Simulation summary

Q: What does r2SCAN give for MgHf2In3 (Cmmm)?
A: The formation energy from the elements is -0.25 eV/atom.

Q: What does r²SCAN+U give for Cr(OH)₃ (R3̄)?
A: The formation energy from the elements is -1.58 eV/atom.
When Cr(OH)3 (phase not stated) is measured, the formation enthalpy is -1064 kJ/mol, or -1.5754 eV/atom (298 K).

Task: estimate the r²SCAN+rVV10 result for CsSb4O6Cl (P6/mmm).
Answer: formation energy from the elements -1.52 eV/atom

Task: estimate the r²SCAN+rVV10 result for C₂₂H₂₆N₄O₄ (P1̄).
Answer: formation energy from the elements -0.21 eV/atom

Q: What does r2SCAN give for Li5Br4Cl (P3m1)?
A: The formation energy from the elements is -1.80 eV/atom.

Task: estimate the r2SCAN result for BaCuMg₂S₄ (Cmcm).
Answer: formation energy from the elements -1.42 eV/atom

Task: estimate the r²SCAN+rVV10 result for C₁₄H₁₄Cl₂CoN₄ (P2₁).
Answer: formation energy from the elements -0.09 eV/atom

Q: What does r²SCAN+rVV10 give for RbTl₂PaSe₄ (P2/m)?
A: The formation energy from the elements is -1.12 eV/atom.